Calculated properties

formula  system  functional  remark  result
gaseous Ga(OiPr)  name: isopropoxogallium  G0W0@ωB97X-D3(BJ)//ωB97X-D3(BJ)  not checked against measurements  binding energy of occupied level 2 (counted from the highest, with levels of like energy grouped) 9.9 eV; binding energy of occupied level 3 (counted from the highest, with levels of like energy grouped) 10.7 eV; binding energy of occupied level 4 (counted from the highest, with levels of like energy grouped) 12.8 eV; binding energy of occupied level 5 (counted from the highest, with levels of like energy grouped) 13.9 eV; binding energy of occupied level 6 (counted from the highest, with levels of like energy grouped) 14.0 eV; binding energy of occupied level 7 (counted from the highest, with levels of like energy grouped) 14.7 eV
gaseous AlMe2(SMe)  name: (methanethiolato)dimethylaluminium  G0W0@ωB97X-D3(BJ)//ωB97X-D3(BJ)  not checked against measurements  binding energy of occupied level 2 (counted from the highest, with levels of like energy grouped) 10.0 eV; binding energy of occupied level 3 (counted from the highest, with levels of like energy grouped) 10.4 eV; binding energy of occupied level 4 (counted from the highest, with levels of like energy grouped) 12.2 eV; binding energy of occupied level 5 (counted from the highest, with levels of like energy grouped) 13.4 eV; binding energy of occupied level 6 (counted from the highest, with levels of like energy grouped) 13.9 eV; binding energy of occupied level 7 (counted from the highest, with levels of like energy grouped) 15.0 eV
gaseous Sb2  name: diantimony  G0W0@ωB97X-D3(BJ)//ωB97X-D3(BJ)  not checked against measurements  binding energy of occupied level 2 (counted from the highest, with levels of like energy grouped) 9.1 eV; binding energy of occupied level 3 (counted from the highest, with levels of like energy grouped) 14.1 eV; binding energy of occupied level 4 (counted from the highest, with levels of like energy grouped) 18.1 eV
gaseous Al(vinyl)Cl2  name: dichloro(vinyl)aluminium  G0W0@ωB97X-D3(BJ)//ωB97X-D3(BJ)  not checked against measurements  binding energy of occupied level 2 (counted from the highest, with levels of like energy grouped) 11.4 eV; binding energy of occupied level 3 (counted from the highest, with levels of like energy grouped) 11.9 eV; binding energy of occupied level 4 (counted from the highest, with levels of like energy grouped) 12.2 eV; binding energy of occupied level 5 (counted from the highest, with levels of like energy grouped) 12.7 eV; binding energy of occupied level 6 (counted from the highest, with levels of like energy grouped) 13.5 eV; binding energy of occupied level 7 (counted from the highest, with levels of like energy grouped) 14.5 eV
gaseous TeCl(NEt2)  name: chloro(diethylamido)tellurium  G0W0@ωB97X-D3(BJ)//ωB97X-D3(BJ)  not checked against measurements  binding energy of occupied level 2 (counted from the highest, with levels of like energy grouped) 9.1 eV; binding energy of occupied level 3 (counted from the highest, with levels of like energy grouped) 10.9 eV; binding energy of occupied level 4 (counted from the highest, with levels of like energy grouped) 11.6 eV; binding energy of occupied level 5 (counted from the highest, with levels of like energy grouped) 12.0 eV; binding energy of occupied level 6 (counted from the highest, with levels of like energy grouped) 12.4 eV; binding energy of occupied level 7 (counted from the highest, with levels of like energy grouped) 12.8 eV
gaseous GaF3(NCMe)  name: (acetonitrile)trifluorogallium  G0W0@ωB97X-D3(BJ)//ωB97X-D3(BJ)  not checked against measurements  binding energy of occupied level 2 (counted from the highest, with levels of like energy grouped) 13.8 eV; binding energy of occupied level 3 (counted from the highest, with levels of like energy grouped) 14.6 eV; binding energy of occupied level 4 (counted from the highest, with levels of like energy grouped) 15.1 eV; binding energy of occupied level 5 (counted from the highest, with levels of like energy grouped) 15.8 eV; binding energy of occupied level 6 (counted from the highest, with levels of like energy grouped) 17.9 eV; binding energy of occupied level 7 (counted from the highest, with levels of like energy grouped) 18.1 eV
gaseous GaFBr2  name: dibromofluorogallium  G0W0@ωB97X-D3(BJ)//ωB97X-D3(BJ)  not checked against measurements  binding energy of occupied level 2 (counted from the highest, with levels of like energy grouped) 11.8 eV; binding energy of occupied level 3 (counted from the highest, with levels of like energy grouped) 12.0 eV; binding energy of occupied level 4 (counted from the highest, with levels of like energy grouped) 12.7 eV; binding energy of occupied level 5 (counted from the highest, with levels of like energy grouped) 14.3 eV; binding energy of occupied level 6 (counted from the highest, with levels of like energy grouped) 14.8 eV; binding energy of occupied level 7 (counted from the highest, with levels of like energy grouped) 14.9 eV
gaseous LiMe  name: methyllithium  G0W0@ωB97X-D3(BJ)//ωB97X-D3(BJ)  not checked against measurements  binding energy of occupied level 2 (counted from the highest, with levels of like energy grouped) 11.7 eV; binding energy of occupied level 3 (counted from the highest, with levels of like energy grouped) 19.6 eV
gaseous AlH2(iBu)  name: dihydrido(isobutyl)aluminium  G0W0@ωB97X-D3(BJ)//ωB97X-D3(BJ)  not checked against measurements  binding energy of occupied level 2 (counted from the highest, with levels of like energy grouped) 11.0 eV; binding energy of occupied level 3 (counted from the highest, with levels of like energy grouped) 11.9 eV; binding energy of occupied level 4 (counted from the highest, with levels of like energy grouped) 12.5 eV; binding energy of occupied level 5 (counted from the highest, with levels of like energy grouped) 13.1 eV; binding energy of occupied level 6 (counted from the highest, with levels of like energy grouped) 13.8 eV; binding energy of occupied level 7 (counted from the highest, with levels of like energy grouped) 14.0 eV
gaseous Sn(NCO)4  name: tetrakis(isocyanato)tin  G0W0@ωB97X-D3(BJ)//ωB97X-D3(BJ)  not checked against measurements  binding energy of occupied level 2 (counted from the highest, with levels of like energy grouped) 12.2 eV; binding energy of occupied level 3 (counted from the highest, with levels of like energy grouped) 12.5 eV; binding energy of occupied level 4 (counted from the highest, with levels of like energy grouped) 16.5 eV; binding energy of occupied level 5 (counted from the highest, with levels of like energy grouped) 16.6 eV; binding energy of occupied level 6 (counted from the highest, with levels of like energy grouped) 17.5 eV; binding energy of occupied level 7 (counted from the highest, with levels of like energy grouped) 18.0 eV
gaseous InMe2(OSiH3)  name: dimethyl(siloxo)indium  G0W0@ωB97X-D3(BJ)//ωB97X-D3(BJ)  not checked against measurements  binding energy of occupied level 2 (counted from the highest, with levels of like energy grouped) 10.5 eV; binding energy of occupied level 3 (counted from the highest, with levels of like energy grouped) 10.6 eV; binding energy of occupied level 4 (counted from the highest, with levels of like energy grouped) 11.8 eV; binding energy of occupied level 5 (counted from the highest, with levels of like energy grouped) 12.7 eV; binding energy of occupied level 6 (counted from the highest, with levels of like energy grouped) 12.7 eV; binding energy of occupied level 7 (counted from the highest, with levels of like energy grouped) 14.2 eV
gaseous SnF(OH)  name: fluoro(hydroxo)tin  G0W0@ωB97X-D3(BJ)//ωB97X-D3(BJ)  not checked against measurements  binding energy of occupied level 2 (counted from the highest, with levels of like energy grouped) 11.7 eV; binding energy of occupied level 3 (counted from the highest, with levels of like energy grouped) 12.6 eV; binding energy of occupied level 4 (counted from the highest, with levels of like energy grouped) 13.9 eV; binding energy of occupied level 5 (counted from the highest, with levels of like energy grouped) 15.5 eV; binding energy of occupied level 6 (counted from the highest, with levels of like energy grouped) 17.3 eV; binding energy of occupied level 7 (counted from the highest, with levels of like energy grouped) 30.2 eV
gaseous Ga(MeCp)  name: (methylcyclopentadienyl)gallium  G0W0@ωB97X-D3(BJ)//ωB97X-D3(BJ)  not checked against measurements  binding energy of occupied level 2 (counted from the highest, with levels of like energy grouped) 8.8 eV; binding energy of occupied level 3 (counted from the highest, with levels of like energy grouped) 8.9 eV; binding energy of occupied level 4 (counted from the highest, with levels of like energy grouped) 12.5 eV; binding energy of occupied level 5 (counted from the highest, with levels of like energy grouped) 12.8 eV; binding energy of occupied level 6 (counted from the highest, with levels of like energy grouped) 13.4 eV; binding energy of occupied level 7 (counted from the highest, with levels of like energy grouped) 13.9 eV
gaseous SbO(OH)  name: hydroxooxoantimony  G0W0@ωB97X-D3(BJ)//ωB97X-D3(BJ)  not checked against measurements  binding energy of occupied level 2 (counted from the highest, with levels of like energy grouped) 10.8 eV; binding energy of occupied level 3 (counted from the highest, with levels of like energy grouped) 11.3 eV; binding energy of occupied level 4 (counted from the highest, with levels of like energy grouped) 12.8 eV; binding energy of occupied level 5 (counted from the highest, with levels of like energy grouped) 13.1 eV; binding energy of occupied level 6 (counted from the highest, with levels of like energy grouped) 15.5 eV; binding energy of occupied level 7 (counted from the highest, with levels of like energy grouped) 18.4 eV
gaseous AlCl(NMe3)  name: chloro(trimethylamine)aluminium  G0W0@ωB97X-D3(BJ)//ωB97X-D3(BJ)  not checked against measurements  binding energy of occupied level 2 (counted from the highest, with levels of like energy grouped) 10.7 eV; binding energy of occupied level 3 (counted from the highest, with levels of like energy grouped) 10.9 eV; binding energy of occupied level 4 (counted from the highest, with levels of like energy grouped) 11.2 eV; binding energy of occupied level 5 (counted from the highest, with levels of like energy grouped) 13.0 eV; binding energy of occupied level 6 (counted from the highest, with levels of like energy grouped) 13.9 eV; binding energy of occupied level 7 (counted from the highest, with levels of like energy grouped) 14.2 eV
gaseous AlF(OH)2  name: fluorodihydroxoaluminium  G0W0@ωB97X-D3(BJ)//ωB97X-D3(BJ)  not checked against measurements  binding energy of occupied level 2 (counted from the highest, with levels of like energy grouped) 13.1 eV; binding energy of occupied level 3 (counted from the highest, with levels of like energy grouped) 13.2 eV; binding energy of occupied level 4 (counted from the highest, with levels of like energy grouped) 15.3 eV; binding energy of occupied level 5 (counted from the highest, with levels of like energy grouped) 16.4 eV; binding energy of occupied level 6 (counted from the highest, with levels of like energy grouped) 17.6 eV; binding energy of occupied level 7 (counted from the highest, with levels of like energy grouped) 18.3 eV